lanthanum niobate (110) (C2/c) on TiNb3O6(11-20) (R-3) / r²SCAN+rVV10 / work of separation: 0.95 J/m² / shortest interfacial contact distance: 2.15 angstrom / interface dipole: -1.38 eV
tantalum hemicarbide (0001) (P-3m1) on tantalum diboride (0001) (P6/mmm) / r²SCAN+rVV10 / work of separation: 6.78 J/m² / shortest interfacial contact distance: 3.00 angstrom / contact potential difference Φ(Ta2C) − Φ(TaB2): 0.15 eV